Computed values

Compound  System  Theory  Remark  Encounter complex energy relative to the infinitely separated molecule and glass [eV]
borophosphosilicate glass with three B and two P to 14 Si (modelled as Si28B6P4O75)  reaction Si-O + H2 → Si-H + H-O of one molecule with one Si-O bond, at one 1.61 Å bond picked as typical, with the attacked Si bonded to 4 O, and the leaving O to 2 Si at an angle of 137° to the bond  PBE0-D3(BJ) on r2SCAN+rVV10 geometries  not checked against measurements; the glass is a bond-switching model  0.00
amorphous SiO2 with one OH group to six Si (modelled as Si36O75H6)  reaction Si-OH + NH3 → Si-NH2 + H2O of one molecule with one Si-OH bond, at one 1.61 Å bond picked as typical, with the attacked Si bonded to 4 O, and the leaving O to 1 H and 1 Si at an angle of 123° to the bond  r2SCAN+rVV10  not checked against measurements; the glass is a bond-switching model  -0.58
phosphosilicate glass with one P to eight Si (modelled as Si32P4O74)  reaction P-O + HF → P-F + H-O of one molecule with one P-O bond, at one 1.57 Å bond picked as typical, with the attacked P bonded to 4 O, and the leaving O to 1 P and 1 Si at an angle of 132° to the bond  r2SCAN+rVV10  not checked against measurements; the glass is a bond-switching model  -0.38
porous OSG low-k dielectric (SiCOH) with Si:CH3 = 3:2 (represented by Si27C18O45H54)  reaction Si-O + H2O → Si-OH + H-O of one molecule with one Si-O bond, at one 1.61 Å bond picked for a low transition state, with the attacked Si bonded to 4 O, and the leaving O to 2 Si at an angle of 148° to the bond  r2SCAN on r2SCAN+rVV10 geometries  not checked against measurements; the glass is a bond-switching model  -0.22